Task: estimate the DFT-r2SCAN result for CsNbCl6 (F-43m).
Answer: net magnetization 0.0 Bohr magnetons per atom